Simulation summary

Within rev-vdW-DF2//r²SCAN+rVV10, MoO2Cl2 adsorbed on a full inhibitor layer of 2,2,6,6-tetramethyl-3,5-heptanedione (enol) (bound by Hthd + NH2* → C11H19O2* + NH3; 1.7 per nm²), less one molecule per cell, on amorphous Si3N4, surface groups: 4.3 NH2/nm² + 4.3 NH/nm² (1.16 nm² cell) (remark: not checked against measurements; one patch of a glass that a learned potential made; the reference layer relaxed to a lower form; the slab has a lower form) is found to have a molecular adsorption energy (negative if bound) of -0.92 eV.
Within PBE0-D3(BJ)/SMD//B3LYP-D4, Si–C bond hydrolysis of the low-k SiCOH model cluster Si(OH)3-CH3 in liquid water (3 further explicit waters, in pure water, associative path) (remark: this method missed its lab check; in ωB97M-V/SMD it lies below a neighboring minimum, so is no barrier from that side) is found to have a Gibbs energy of the first transition state relative to the separated reactants (Si-O forms and 2 H transfers, 25 °C) of 103.9 kJ/mol.
a substitutional nitrogen impurity (N_O) in low-density (5.24 g cm⁻³) amorphous InGaZnO4 (at an O site originally bonded to Ga at 1.82 Å, Zn at 1.90 Å, In at 2.11 Å) was studied in DFT (r2SCAN) (remark: a learned potential made the glass; not checked against measurements, and a related check on crystals missed; a single hole may be bound too weakly; one site in one model), where its transition level below conduction band (+1/0) equals 1.42 eV and its transition level above valence band (+1/0) equals 0.09 eV.
Within r²SCAN+rVV10//rev-vdW-DF2, Al(N(CH3)2)(Me-amd) adsorbed on Al/Ni-terminated NiAl(110) (Me-amd: N,N'-dimethylacetamidinate) (remark: the same calculation in rev-vdW-DF2 missed its lab check) is found to have a formation energy (against Al(s), CH4(g), NH3(g) and H2(g)) of 3.49 eV.
Ti [P63/mmc] (in tension along [0001], other stresses relaxed) was studied in DFT (r2SCAN) (remark: in r2SCAN the structure is unstable, or nearly so, even before it's strained), where its transverse strain (perpendicular to the load and to [2-1-10], at 1% tensile strain) equals -0.3 %, its transverse strain (perpendicular to the load and to [2-1-10], at 2.5% tensile strain) equals -0.7 %, its transverse strain (perpendicular to the load and to [2-1-10], at 5% tensile strain) equals -1.2 %, its transverse strain (perpendicular to the load and to [2-1-10], at 7.5% tensile strain) equals -1.8 %, its transverse strain (perpendicular to the load and to [2-1-10], at 10% tensile strain) equals -2.5 % and its transverse strain (perpendicular to the load and to [2-1-10], at 12.5% tensile strain) equals -3.1 %.
Within HSE06-D3(BJ)//r²SCAN+rVV10, the reaction H* + H* → H2(g) (recombinative desorption) at neighbouring atoms of two dimers in one row (Si-H and Si-H) on Si(001)-(2×1)-H surface, one P atom located just below the surface reaction site (2.36 nm² cell) (remark: not checked against measurements) is found to have a desorption energy of the gaseous product of 0.07 eV.
Within rev-vdW-DF2, the band of the Mo-O stretch of O bonded to Mo (one mode per cell) at the reacting site after the step MoO2Cl2 → MoO2Cl* + Cl* on bare AlN(10-10) (0.9 nm² cell) (remark: the product may have lower forms) is found to have a mean length of the stretching bonds of 1.687 Å.
Within transition-state theory on ωB97M-V//r²SCAN+rVV10, the etch step (*Ge)2(*SiF)GeF + HF(g) → (*Ge)2GeF2 + *SiHF (HF breaking the Ge-Si dimer bond) on 2×1-reconstructed Si0.5Ge0.5(100) surface, one F per dimer atom (1.22 nm² cell) (remark: r2SCAN+rVV10 missed its lab check on barriers; one random arrangement of the alloy) is found to have a log10 of the rate of crossing the barrier in s⁻¹ (from the gas at 1 Torr, per free site, 25 °C) of -18.4, a log10 of the rate of crossing the barrier in s⁻¹ (from the gas at 1 Torr, per free site, 250 °C) of -9.1, a log10 of the rate of crossing the barrier in s⁻¹ (from the gas at 1 Torr, per free site, 600 °C) of -4.1, a log10 of the rate constant of crossing the barrier in s⁻¹ (from the adsorbed state, 25 °C) of -15.0, a log10 of the rate constant of crossing the barrier in s⁻¹ (from the adsorbed state, 250 °C) of -2.9 and a log10 of the rate constant of crossing the barrier in s⁻¹ (from the adsorbed state, 600 °C) of 3.5.